First-principles data

Tl2GaFe3 [No. 123]
functional: DFT-LDA
lowest optical-branch frequency at the BZ center (negative for an imaginary mode): 62.66 1/cm

AlGaIr4Ni2 [No. 123]
functional: DFT (PBEsol)
lowest optical-branch frequency at the BZ center (negative for an imaginary mode): 52.26 1/cm

Mo3Ru7 [No. 187]
functional: PET-OMat-S (machine-learned potential)
lowest optical-branch frequency at the BZ center (negative for an imaginary mode): 46.01 1/cm

Cs2SH2Br4 [No. 139]
functional: PET-MAD-S 1.6 (machine-learned potential)
lowest optical-branch frequency at the BZ center (negative for an imaginary mode): 20.87 1/cm

tetragonal YOF [P4/nmm]
functional: r2SCAN meta-GGA
lowest optical-branch frequency at the BZ center (negative for an imaginary mode): 135.5 1/cm

Ta4Zr [No. 69]
functional: SevenNet-0 (machine-learned potential)
remark: doubtful: it relaxed to a cell whose proportions differ from the given one's by over 8%
lowest optical-branch frequency at the BZ center (negative for an imaginary mode): 26.83 1/cm

ordered Al0.5Ga0.5 [No. 166], ε_biax = -1.5% in the (0001) plane, all other strains zero
functional: DFT (PBEsol)
lowest optical-branch frequency at the BZ center (negative for an imaginary mode): 96.15 1/cm

ZnCo2Sc3 [No. 123]
functional: PET-OMat-S (machine-learned potential)
lowest optical-branch frequency at the BZ center (negative for an imaginary mode): 95.05 1/cm

CuIrSr2 [No. 160]
functional: PET-OMat-S (machine-learned potential)
lowest optical-branch frequency at the BZ center (negative for an imaginary mode): 82.81 1/cm

TaPb2ScO6 [No. 87]
functional: DFT (PBEsol)
lowest optical-branch frequency at the BZ center (negative for an imaginary mode): -75.76 1/cm
average electronic part of the relative permittivity: 6.822
directionally averaged long-wavelength refractive index: 2.612
extraordinary minus ordinary refractive index: 0.028
lab value: TaPb2ScO6 (perovskite): refractive index 2.471 (single crystal, at 633 nm, prism critical angle)

Nb8Si [No. 139]
functional: DFT (PBEsol)
lowest optical-branch frequency at the BZ center (negative for an imaginary mode): 77.68 1/cm

C6H4N2Se [No. 14]
functional: HSE06+D3(BJ)
lowest optical-branch frequency at the BZ center (negative for an imaginary mode): 32.29 1/cm

CuGa2SbSe2 [I-4m2]
functional: PET-MAD-S 1.6 (machine-learned potential)
lowest optical-branch frequency at the BZ center (negative for an imaginary mode): 60.17 1/cm

Cu4AgPt2 [No. 160]
functional: SevenNet-0 (machine-learned potential)
lowest optical-branch frequency at the BZ center (negative for an imaginary mode): 31.43 1/cm

Sn2MnZr4Hf2 [No. 38]
functional: DFT (PBEsol)
lowest optical-branch frequency at the BZ center (negative for an imaginary mode): 53.58 1/cm

Pt3BaB [No. 99]
functional: PET-OMat-S (machine-learned potential)
lowest optical-branch frequency at the BZ center (negative for an imaginary mode): 76.73 1/cm

Cd5Ag [No. 123]
functional: DFT (PBEsol)
lowest optical-branch frequency at the BZ center (negative for an imaginary mode): 28.88 1/cm

Ca3La3As2PS3 [Cm]
functional: PET-MAD-S 1.6 (machine-learned potential)
lowest optical-branch frequency at the BZ center (negative for an imaginary mode): 85.52 1/cm

C10H14O4Pt [No. 2]
functional: PET-OMat-S+D3(BJ) (machine-learned potential)
lowest optical-branch frequency at the BZ center (negative for an imaginary mode): 72.11 1/cm

SnCuSb2 [No. 122]
functional: DFT (PBEsol)
lowest optical-branch frequency at the BZ center (negative for an imaginary mode): 45.68 1/cm

Ba3MgRh2O8 [P-3m1]
functional: MACE-MPA-0 (machine-learned potential)
lowest optical-branch frequency at the BZ center (negative for an imaginary mode): -163.7 1/cm

Be2Hg2SeTe3 [No. 156]
functional: PET-OMat-S (machine-learned potential)
lowest optical-branch frequency at the BZ center (negative for an imaginary mode): 21.70 1/cm

ZrHfSeO5 [No. 6]
functional: rev-vdW-DF2
lowest optical-branch frequency at the BZ center (negative for an imaginary mode): 100.1 1/cm

Ti4W5 [I4/mmm]
functional: MACE-MPA-0 (machine-learned potential)
lowest optical-branch frequency at the BZ center (negative for an imaginary mode): 105.0 1/cm